Q: What does CHGNet 0.3.0+D3(BJ) (machine-learned potential) give for ordered Sn0.125Si0.875C (Cm) (+3% shear strain between [001] and [010])?
A: The strain energy Es is 1.405 meV/atom and the τ is 1.440 GPa.

Q: What does rSCAN give for Ru (+0.75% biaxial strain in the (0001) plane)?
A: The N(E) within ~0.2 eV of EF is 0.763 states/eV per atom and the ⟨vF⟩ is 7.025 10⁵ m/s.

Q: What does B3LYP give for ordered Hf0.5Ti0.5O2 (P-42_1m) (-0.5% uniaxial strain along [100])?
A: The computed Eg is 4.02 eV.
Experimentally, Hf0.5Ti0.5O2 (orthorhombic, Pbcn) has an optical gap of 3.42 eV (film, as deposited, indirect allowed transition, XPS Hf:Ti 0.48:0.52, optical absorption).

Task: estimate the HSE06 hybrid DFT result for Pt2ReS8Sn (Cm).
Answer: magnetization M 0.25 μB/atom

Task: estimate the DFT (PBEsol) result for NbP (Fm-3m).
Answer: volume 15.8 Å³/atom

Q: What does DFT (PBEsol) give for CGe4Si3Sn2 (R3m) (at 2 GPa)?
A: The N(E) within ~0.2 eV of EF is 0.148 states/eV per atom.

Q: What does DFT (PBEsol) give for PdAuSn6Bi2 (P2) (+1.2% biaxial strain in the (100) plane)?
A: The volume is 25.5 Å³/atom.

Task: estimate the HSE06@PBE result for NbO5Ta (Pmc2_1).
Answer: computed minimum vertical band gap 3.848 eV

Task: estimate the DFT (PBEsol) result for Ag2CuSn (Pmm2) (+0.8% biaxial strain in the (001) plane).
Answer: lattice parameter a 4.632 Å, cell length b 5.947 Å, unit cell dimension c 4.913 Å, density ρ 9.768 g/cm^3, avg. NN distance rNN 2.816 Å and min. Sn–1NN distance 2.797 Å

Task: estimate the DFT (PBEsol) result for N6TiZr5 (P-6m2).
Answer: N(E) within ~0.4 eV of EF 0.292 states/eV per atom

Task: estimate the DFT (PBE) result for GeSiW (I4mm).
Answer: N(E) within ~0.2 eV of EF 0.179 states/eV per atom and ⟨vF⟩ 4.714 10⁵ m/s

Q: What does DFT-LDA give for Fe3Ni5 (Pmm2) (+1% biaxial strain in the (001) plane, other dimensions held)?
A: The N(E) within ~0.2 eV of EF is 1.060 states/eV per atom, the spin polarization ratio near the Fermi energy is -65.31 % and the largest local spin magnetic moment μ_spin is 2.619 Bohr magnetons.

Q: What does MACE-MPA-0 (machine-learned potential) give for Co9NbTaTi (P4mm) (remark: without LO-TO splitting)?
A: The highest-frequency Γ mode without LO–TO splitting is 272 cm^-1.

Task: estimate the MACE-MPA-0 (machine-learned potential) result for CaO7Sr2Ti2 (I4mm) (-0.75% uniaxial strain along [001]).
Answer: volume 12.9 Å³/atom

Task: estimate the DFT (PBEsol) result for a freestanding sheet of Sb2Te3.
Answer: computed minimum vertical band gap 0.978 eV

Task: estimate the DFT-LDA result for ordered In0.5Al0.5P0.5Sb0.5 (P3m1) (-0.8% biaxial strain in the (10-10) plane).
Answer: N(E) within ~0.2 eV of EF 0.080 states/eV per atom

Q: What does HSE06@PBE give for trigonal Ge2Sb2Te5 (+1% uniaxial strain along [11-20])?
A: The computed Eg is 0.42 eV.
As measured, unstrained Ge2Sb2Te5 (hexagonal, P-3m1) has an optical gap of 0.5 eV.

Q: What does DFT (PBEsol) give for Pb3SSnTe3 (P4/mmm) (+1% biaxial strain in the (001) plane, other dimensions held)?
A: The strain energy Es is 2.523 meV/atom and the ⟨σ∥⟩ (tension positive) is 1.296 GPa.

Q: What does DFT (PBE) give for BaBiLiO6Te (F-43m)?
A: The average electron effective mass is 0.31 m_0.

Task: estimate the GW (G0W0@LDA) result for O3PbTi (P4mm).
Answer: computed Eg 3.21 eV

Task: estimate the MACE-MPA-0 (machine-learned potential) result for Nb5O12 (C2) (remark: doubtful: it relaxed to a cell whose proportions differ from the given one's by over 8%).
Answer: bulk elastic modulus 24 GPa

Q: What does DFT (PBEsol) give for ordered Sn0.5Ge0.25Si0.25 (Pmm2)?
A: The volume is 27.6 Å³/atom.

Q: What does r2SCAN meta-GGA give for CZr3 (R-3c) (on the lattice of Zr3O)?
A: The DOS(EF) is 0.808 states/eV per atom.

Task: estimate the DFT (PBEsol) result for ZrLi (Pm-3m).
Answer: density ρ 4.450 g/cm^3, avg. NN distance rNN 2.876 Å, lattice parameter a 3.321 Å and average Li-site bond length (8 nearest neighbors) 2.876 Å

Q: What does PBE+U give for BiCr2LiO6 (Cmm2)?
A: The lattice parameter a is 7.280 Å, the cell length b is 7.681 Å and the unit cell dimension c is 4.529 Å.

Task: estimate the LDA (VWN) result for S2Zr (Fm-3m).
Answer: ⟨vF⟩ 3.439 10⁵ m/s

Task: estimate the MACE-MPA-0+D3(BJ) (machine-learned potential) result for Hf2KLaO6 (P4/mmm) (at 1.5 GPa).
Answer: lowest zone-center optical phonon frequency (negative if imaginary) -49.55 cm^-1

Q: What does PET-MAD-S 1.6 (machine-learned potential) give for I3K6N (Fm-3m)?
A: The lowest zone-center optical phonon frequency (negative if imaginary) is -54.01 cm^-1.

Q: What does MACE-MPA-0 (machine-learned potential) give for Mg2O6SnTi (Pmm2)?
A: The volume is 13.8 Å³/atom.

Task: estimate the PET-OMat-S (machine-learned potential) result for Hf3SiO8 (Immm) (-2.25% biaxial strain in the (100) plane, other dimensions held).
Answer: strain energy Es 17.64 meV/atom and ⟨σ∥⟩ (tension positive) -11.57 GPa

Task: estimate the DFT (PBEsol) result for delafossite CoO2Pd (-1.5% uniaxial strain along [11-20]).
Answer: average transverse strain 0.377 %

Q: What does DFT (PBE) give for Ba2NbO6Zr (P4/mmm)?
A: The lowest zone-center optical phonon frequency (negative if imaginary) is 79.16 cm^-1.